Formula & Case & Theory & Remark & Result \\
\hline
substitutional nitrogen impurity on a host site 0.8 Å below the stepped (10-15) face of ruthenium & N moves off-site on relaxation & RPBE on rescaled rev-vdW-DF2 geometries & the same calculation in rev-vdW-DF2 missed its lab check on pure metals; metastable, as a structure with a displaced host atom lies over 1 eV lower & E_subst for N replacing Ru, with μ(N) = E(NH3, gas) − (3/2)E(H2, gas) and μ(Ru) = E(solid Ru) per atom 2.10 eV; energy change on moving the impurity to this site from an equivalent site 3.9 Å below the surface -1.77 eV \\
one Cl atom replacing one Al atom 5.3 Å under the Al-terminated (110) face of Al3Ta & - & RPBE on rescaled rev-vdW-DF2 geometries & the same calculation in rev-vdW-DF2 missed its lab check on pure metals & substitution energy of Cl for Al (Cl referenced to gas-phase HCl minus ½ H2, Al to solid Al) 4.22 eV \\
one Zn atom filling a monovacancy 5.2 Å beneath the Mo(111) surface & - & BEEF-vdW on rescaled rev-vdW-DF2 geometries & the same calculation in rev-vdW-DF2 missed its lab check on pure metals & Zn-for-Mo substitution energy vs. solid zinc and molybdenum 0.94 eV \\
Zn on Ta's site in amorphous Ta2N & mean over sites & r2SCAN & not checked against measurements; a learned potential made the glass & substitutional defect formation energy (bulk Zn and bulk Ta reservoirs) 1.53 eV \\
P in place of one Si atom 0.4 Å below the Si-terminated NbSi2(10-12) surface & - & BEEF-vdW on rescaled rev-vdW-DF2 geometries & the same calculation in rev-vdW-DF2 missed its lab check on pure metals & E_subst for P replacing Si, with μ(P) = E(PH3, gas) − (3/2)E(H2, gas) and μ(Si) = E(solid Si) per atom -1.06 eV; energy change on moving the impurity to this site from an equivalent site 4.1 Å below the surface -0.72 eV \\
Mg substituting for Ti in amorphous Ti42C17N41 & averaged over the different sites & PBEsol on r2SCAN geometries & not checked against measurements; a learned potential made the glass & substitutional defect formation energy (bulk Mg and bulk Ti reservoirs) 2.32 eV \\
O in place of one Rh atom in the top plane of the Rh(111) surface & O relaxes off the site & rev-vdW-DF2 & this method missed its lab check on pure metals & substitution energy of O for Rh (O referenced to gas-phase H2O minus H2, Rh to solid Rh) 1.66 eV; energy change on moving the impurity to this site from an equivalent site 4.3 Å below the surface -2.02 eV \\
Al/Sc-terminated (111) face of Al3Sc with one boron atom substituted at a top-layer aluminum site & B moves off-site on relaxation & rev-vdW-DF2 & this method missed its lab check on pure metals & E_subst for B replacing Al, with μ(B) = E(BH3, gas) − (3/2)E(H2, gas) and μ(Al) = E(solid Al) per atom 0.73 eV; energy change on moving the impurity to this site from an equivalent site 4.9 Å below the surface -0.24 eV \\